An unsupported (100) film with a thickness of 0.63 nm, made of Mo (Im-3m, No. 229) (4 atomic planes, ordered array of 10.1 N adatoms per nm² on the upper surface) was studied in DFT (r2SCAN) (remark: not checked against measurements; magnetic here, unlike the bulk, perhaps spuriously), where its adsorption energy per N atom relative to ½ N2 (negative = bound, no ZPE) equals -1.90 eV.
An unsupported (110) film with a thickness of 0.64 nm, made of Al1 Ir1 (Pm-3m, No. 221) (3 atomic planes, ordered array of 7.9 N adatoms per nm² on the upper surface) was studied in RPBE on rescaled r²SCAN geometries (remark: not checked against measurements), where its adsorption energy per N atom relative to ½ N2 (negative = bound, no ZPE) equals 0.90 eV.
An unsupported (0001) film with a thickness of 2.99 nm, made of Ru (P63/mmc, No. 194) (14 atomic planes, ordered array of 7.9 N adatoms per nm² on the upper surface) was studied in RPBE on rescaled r²SCAN geometries (remark: not checked against measurements), where its adsorption energy per N atom relative to ½ N2 (negative = bound, no ZPE) equals -0.29 eV.
An unsupported (100) film with a thickness of 0.77 nm, made of Ni1 Si1 (Pnma, No. 62) (12 atomic layers thick, terminated on each side by Si 0.87 Å above the next Ni plane before relaxation, ordered top-side N adsorption at 5.4×10¹⁴ atoms/cm²) was studied in PBEsol on rescaled r²SCAN geometries (remark: not checked against measurements; partly reconstructed from the ideal cut), where its adsorption energy per N atom relative to ½ N2 (negative = bound, no ZPE) equals -0.29 eV.
An unsupported (111) film with a thickness of 1.84 nm, made of Co1 Si2 (Fm-3m, No. 225) (18 atomic layers thick, terminated on each side by Si 0.77 Å above the next Co plane before relaxation, ordered top-side N adsorption at 8.2×10¹⁴ atoms/cm²) was studied in PBEsol on rescaled r²SCAN geometries (remark: not checked against measurements), where its adsorption energy per N atom relative to ½ N2 (negative = bound, no ZPE) equals 0.98 eV.
An unsupported (110) film with a thickness of 1.21 nm, made of Al1 Ni1 (Pm-3m, No. 221) (6 atomic planes, ordered array of 8.6 N adatoms per nm² on the upper surface) was studied in PBEsol on rescaled r²SCAN geometries (remark: not checked against measurements), where its adsorption energy per N atom relative to ½ N2 (negative = bound, no ZPE) equals 0.34 eV.